Calculated properties

ferroelectric orthorhombic hafnium dioxide, Sc dopant on a Hf site, charge 0, spin 1/2, about C1 symmetry, nucleus: O with 1 Sc at 2.16 Å and 2 Hf at 2.24 to 2.25 Å, with the most spin / HSE06 hybrid DFT (remark: a lower, rearranged state exists; the electron may be partly the host's own) / a_iso(¹⁷O) -47.4 MHz / ¹⁷O anisotropic HFCC A_aniso (A∥ = A_iso + 2A_aniso) -123 MHz / eQV_zz/h at the ¹⁷O nucleus -14.0 MHz / quadrupole asymmetry parameter 0.06 / atomic spin population (Voronoi partitioning) 0.821 electrons / site-projected net spin of s character (PAW sphere) 0.012 electrons
sapphire (aluminium oxide), Hf–vacancy defect pair (Hf(Al)–V(O)), charge -1, spin 1, about C1 symmetry, nucleus: O with 4 Al at 1.82 to 2.07 Å, 3.05 Å from the atom with the most spin / PBEsol on HSE06 geometries (remark: the ground state is unsure) / a_iso(¹⁷O) -39.4 MHz / ¹⁷O anisotropic HFCC A_aniso (A∥ = A_iso + 2A_aniso) -3.40 MHz / eQV_zz/h at the ¹⁷O nucleus 2.38 MHz / atomic spin population (Voronoi partitioning) 0.068 electrons